{"compound": "clean W(110) surface after uptake of 10.6 O atoms/nm²", "system": "0.85 nm² cell", "method": "r2SCAN+rVV10", "remark": "from a provisional projection", "mean ICOHP of the intact W–W back bonds before modification, for surface W bonded to 2 O of the added atoms [eV]": -2.60, "mean ICOHP of the intact W–W back bonds after modification, for surface W bonded to 2 added O [eV]": -2.25}